Q: What does rev-vdW-DF2 give for the band of the Si-O stretch of OH bonded to La and Si (mixed with the motion of the slab's own bonds; the higher in wavenumber of 2 such; one mode per cell) at the reacting site after the step La-O-H* + HfCl4 → La-O-HfCl3* + HCl (earlier: LaCp3 binds at O-H and loses Cp as CpH, then H2O replaces the grafted group's Cp with OH, releasing CpH (twice)) on SiO₂(101) (α-cristobalite, 4.9 single silanols/nm²) (1.6 nm² cell) (remark: not checked against measurements; the product may have lower forms)?
A: The IR intensity per cell from the dynamic dipole normal to the surface is 78 km/mol.